Computed values

formula, theory, distance to the nearest Ta atom (at its lowest site) [Å], height above the clean surface's outermost atom (at its lowest site) [Å], Bader charge (at its lowest site) [e], magnitude of its Hirshfeld spin moment (at its lowest site) [μB]
a single Al adatom on Ta(110) under 3% of biaxial compression, r2SCAN+rVV10, 2.64, 1.96, 0.16, 0.00